At the HSE06 level, Cs2ZnSi in Cmcm (remark: doubtful: it includes the strain energy of another functional's geometry) shows an enthalpy of formation of 0.02 eV/atom.